Computed values

Task: estimate the r2SCAN+rVV10 result for the band of the rock of CH3 bonded to Ir (mixed with the rock of CH3 bonded to Ga; 2 modes per cell) at the reacting site after the step GaMe3 → GaMe2* + Me* on clean (111) surface of iridium (simulation cell of 1.0 nm²) (remark: such values missed their lab check in r2SCAN+rVV10; the product may have lower forms).
Answer: intensity-weighted ⟨ν̃_harm⟩ 760 cm^-1 and harmonic freq. (deuterated, H → D) 561 cm^-1

Task: estimate the DFT (PBEsol) result for the band of the antisymmetric Si-N stretch of NH2 bonded to two Si (mixed with the bend of NH bonded to two Si; 2 modes per cell) at the reacting site after the step N-MoF5* + NH3 → N-MoF4(NH2)* + HF (earlier: MoF6 binds at N-H and loses F as HF; one surface proton had also moved) on β-Si3N4(0001) with 6.0 NH2 and 6.0 NH per nm² (1.5 nm² cell) (remark: such values missed their lab check in r2SCAN+rVV10; the product may have lower forms; less sure, as it couples to atoms that were held).
Answer: intensity-weighted ⟨ν̃_harm⟩ 735 cm^-1

Task: estimate the RPBE at r2SCAN's lattice result for Ge on the Y site paired with an interstitial H atom in bixbyite Y2O3 (charge +2, C1 symmetry, local vibrational mode: the 2nd highest of 3 found about its light atoms, a bend or wag of H across its bond to O).
Answer: ω_harm 959 cm^-1

Task: estimate the r2SCAN meta-GGA result for Al on Si's site next to B on Si's site in 3C-SiC in F-43m (3C polytype, charge -1, Cs symmetry, local vibrational mode: the highest of 2, mainly a stretch of C-B, in a phonon gap) (remark: its lab check passed, but had no case like this).
Answer: ω_harm 701 cm^-1, harmonic wavenumber ν̃ after ¹¹B → ¹⁰B isotope substitution of the defect boron atom 707 cm^-1 and wavenumber ν̃ in the harmonic approximation (C-13 rather than C-12 at a site 1.73 Å away from the defect's B) 685 cm^-1